Within HSE06-D3(BJ)//r2SCAN+rVV10, the reaction SiH3Cl(g) → SiH2Cl* + H* (dissociative adsorption) at the two atoms of one dimer (bare Si and bare Si) on (001)-oriented Si with an otherwise Cl-saturated 2×1 surface reconstruction (cell area 2.36 nm²) (remark: not checked against measurements) is found to have an adsorption energy E_ads of the reactant (negative = exothermic) of -0.79 eV and a relative energy of the product (non-interacting reactants taken as zero) of -2.57 eV.
Within HSE06-D3(BJ)//r2SCAN+rVV10, the ligand transfer O* + SO2Cl2 → O-SO2Cl* + Cl*, which hands Cl to a top Si atom (originally bonded to 4 O) on amorphous SiO₂ bearing 1.4 free OH groups per nm² (1.45 nm² supercell) (remark: not checked against measurements; one patch of a glass that a learned potential made; the site is in a strained three-membered ring; the surface is metastable, as it has a lower form) is found to have an E_ads before reaction (negative = bound) of -0.71 eV, an energy change from the separated reactants to the product of -1.67 eV and a ΔE_rxn (separated reactants → product, most favourable site found) of -1.83 eV.